Task: estimate the HSE result for Os4Rh5 in I4/mmm (constrained to the Os4Pt5 lattice).
Answer: mean density of states in a window of roughly ±0.2 eV centred on EF 0.642 states/eV per atom